Simulation summary

RbCrO3Cl (rubidium chlorochromate) (P21/c, no. 14) | r²SCAN | mean phonon frequency (Rb): 73 cm-1 | mean phonon frequency (Cr): 413 cm-1 | mean phonon frequency (Cl): 160 cm-1 | mean phonon frequency (O): 419 cm-1